Calculated properties

Crystal; Case; Functional; Si-O distance in the transition state (breaking bond) [Å]; Magnitude of the transition state's imaginary frequency (rigid slab) [cm-1]; Net Bader charge on the adsorbate in the transition state [e]; Zero-point correction to the forward barrier [eV]
reaction Si(CH3)3(OC(CF3)(CHC(CF3)(O)))* → hfac* + Si(CH3)3* on Ru(0001); hfac: hexafluoroacetylacetonate; rev-vdW-DF2; 2.13; 65; -1.13; -0.05